DFT results

| compound | symmetry | theory | remark | result |
|---|---|---|---|---|
| MgAlSi | Pnma | RPBE | not checked against measurements | product ρλ of resistivity and mean free path (constant mean free path, along a) 32.1 ×10⁻¹⁶ Ω m²; product ρλ of resistivity and mean free path (constant mean free path, along b) 9.86 ×10⁻¹⁶ Ω m²; product ρλ of resistivity and mean free path (constant mean free path, along c) 12.6 ×10⁻¹⁶ Ω m²; product ρλ of resistivity and mean free path (constant mean free path, averaged over directions) 14.2 ×10⁻¹⁶ Ω m² |
| isolated P adatom on Ni(111) | - | r2SCAN+rVV10 | this method missed its lab check on barriers | hopping diffusion barrier in the easiest direction 0.194 eV |